Computed values

a-InGaO (In:Ga = 1:5), O atom (bonded to 1 In and 3 Ga; 2.37 Å from the defect) at interstitial H (charge -1; as H on metal; nearest metals Ga at 1.7 Å, In at 1.8 Å, Ga at 2.3 Å, In at 2.8 Å and Ga at 3.6 Å)
functional: DFT-r2SCAN
remark: not checked against measurements; a learned potential made the glass; usually not the lowest form at this charge; without the cell's charged background, about 0.2 eV higher per unit of positive charge; with the core hole its sign may differ
O 1s binding energy shift in the initial-state approximation, relative to the O mean in the pristine film: 0.62 eV
initial-state oxygen 1s core-electron binding energy minus that of the same atom without the defect: -0.18 eV

a-GaZnO (Ga:Zn = 1:5), O atom (bonded to 1 Ga and 3 Zn; 3.93 Å from the defect) at interstitial H (charge -1; as a hydroxyl; nearest metals Zn at 2.3 Å, Zn at 2.3 Å, Zn at 2.4 Å, Zn at 2.4 Å and Zn at 2.5 Å)
functional: DFT-r2SCAN
remark: not checked against measurements; a learned potential made the glass; it may ionize in a larger cell; metals trap two of the electrons, and in HSE06 such forms are almost never as stable as charge +1; includes a lasting rearrangement of the glass; without the cell's charged background, about 0.2 eV higher per unit of positive charge; with the core hole its sign may differ
O 1s binding energy shift in the initial-state approximation, relative to the O mean in the pristine film: -0.05 eV
initial-state oxygen 1s core-electron binding energy minus that of the same atom without the defect: -0.10 eV